crystal; space group; system; theory; remark; result; experiment
Zn2CdS2Te; P3m1; neutral zinc-on-cadmium antisite defect, 24-atom host supercell; DD-PBE0; -; "calculated largest gap near EF 1.241 eV; calculated energy gap between occupied and unoccupied states 1.241 eV"; -
TlGeI3; Pnma; neutral germanium-site vacancy, 40-atom host supercell; DD-r²SCANH; -; "calculated largest gap near EF 1.998 eV; calculated energy gap between occupied and unoccupied states 0.749 eV"; -
ilmenite-type magnesium titanate; -; magnesium-site bismuth, 1/8 substitution; HSE06 hybrid DFT; -; "calculated largest gap near EF 2.663 eV; calculated energy gap between occupied and unoccupied states 1.243 eV; total magnetization of the cell 1 μB; max. atomic spin moment ms 0.599 μB"; undoped MgTiO3 (R-3): band gap = 3.7 eV (298 K)
Cd5HgSSe5; R3; -; r²SCANh; -; "calculated largest gap near EF 1.372 eV; calculated energy gap between occupied and unoccupied states 1.372 eV"; -
Sn2HfS3Se3; -; tin-site lead (next to 4 S and 2 Se) in a sheet, with 10% lead; DFT-LDA; -; "calculated largest gap near EF 0.245 eV; calculated energy gap between occupied and unoccupied states 0.245 eV"; -
keatite (silica); -; silicon-site boron (site 1 of 2), 1/12 substitution; HSE06 hybrid DFT; -; "calculated largest gap near EF 5.412 eV; calculated energy gap between occupied and unoccupied states 1.897 eV; total magnetization of the cell 1 μB; max. atomic spin moment ms 0.383 μB"; undoped SiO2 (phase not stated): band gap = 9.0 eV (indirect)
La2Se2HF; P-6m2; -; M06-SX; -; "calculated largest gap near EF 2.878 eV; calculated energy gap between occupied and unoccupied states 2.878 eV"; -
paraelectric SbSI; Pnma; -; optB88-vdW; -; "calculated largest gap near EF 1.614 eV; calculated energy gap between occupied and unoccupied states 1.614 eV"; optical gap = 1.95 eV (paraelectric, 300 K, optical absorption edge)
Pb4S2SeTe; C2; neutral Pb interstitial, 32-atom cell; HSE06 hybrid DFT; -; "calculated largest gap near EF 0.360 eV; calculated energy gap between occupied and unoccupied states 0.360 eV"; -
Na2B2Se7; P-1; neutral selenium-site vacancy (site 2 of 4), 44-atom host supercell; DD-r²SCANH; -; "calculated largest gap near EF 2.687 eV; calculated energy gap between occupied and unoccupied states 2.687 eV"; -
Cu2UP2O10; C2/m; -; r2SCAN meta-GGA; doubtful; calculated largest gap near EF 1.468 eV; -
YK2SbS4; P2/m; neutral sulfur-site vacancy (next to 2 Sb and 1 Y), 32-atom host supercell; HSE06 hybrid DFT; -; "calculated largest gap near EF 1.584 eV; calculated energy gap between occupied and unoccupied states 1.584 eV"; -
moissanite-6H (silicon carbide); -; -; HSE12s; -; "calculated largest gap near EF 2.941 eV; calculated energy gap between occupied and unoccupied states 2.941 eV"; band gap = 3.0 eV (6H, 300 K)
CdIn2O4; I41/amd; V substituting for In, 1 in 8; HSE06 hybrid DFT; doubtful: the cell isn't fully relaxed; "calculated largest gap near EF 1.336 eV; calculated energy gap between occupied and unoccupied states 1.336 eV; total magnetization of the cell 2 μB; max. atomic spin moment ms 1.694 μB"; -
Pd3MgO6; Cmmm; magnesium-site lithium, 1/4 substitution; HSE06 hybrid DFT; doubtful; "calculated largest gap near EF 1.498 eV; total magnetization of the cell 0.000 μB; max. atomic spin moment ms 0.000 μB"; -
AgSc5Se8; I-4m2; scandium-site aluminum (4-fold site), 1/10 substitution; B1WC; -; "calculated largest gap near EF 1.657 eV; calculated energy gap between occupied and unoccupied states 1.657 eV"; -
ZnCd3S4; R3m; -; HSE06 hybrid DFT; -; "calculated largest gap near EF 2.228 eV; calculated energy gap between occupied and unoccupied states 2.228 eV"; -
Mg2BaAs2; I4/mmm; -; HSE06 hybrid DFT; -; "calculated largest gap near EF 1.161 eV; calculated energy gap between occupied and unoccupied states 1.161 eV"; -
MoW3Se8; P-6m2; selenium-site sulfur (site 4 of 4), 1/24 substitution; r²SCANh; -; "calculated largest gap near EF 1.535 eV; calculated energy gap between occupied and unoccupied states 1.535 eV"; -
IrCs3O4; I4/mmm; oxygen-site nitrogen, 1/16 substitution; HSE06 hybrid DFT; -; "calculated largest gap near EF 1.720 eV; calculated energy gap between occupied and unoccupied states 1.720 eV; total magnetization of the cell 5 μB; max. atomic spin moment ms 0.806 μB"; -
silicon disulfide (SiS2); P2_1/c; sulfur-site iodine (site 2 of 2), 1/24 substitution; rVV10; -; "calculated largest gap near EF 1.637 eV; calculated energy gap between occupied and unoccupied states 0.500 eV"; -
La4N2O3; C2/m; neutral lanthanum-site vacancy (6-fold site), 45-atom host supercell; GGA-PBEsol; -; "calculated largest gap near EF 1.584 eV; calculated energy gap between occupied and unoccupied states 0.000 eV"; -
hexagonal lithium potassium sulfate; -; -; HSE03; -; "calculated largest gap near EF 6.924 eV; calculated energy gap between occupied and unoccupied states 6.924 eV"; -
Zn3Cd5SSe7; R3m; neutral selenium-site vacancy (site 2 of 7), 48-atom host supercell; GGA-PBEsol; -; "calculated largest gap near EF 0.707 eV; calculated energy gap between occupied and unoccupied states 0.707 eV"; -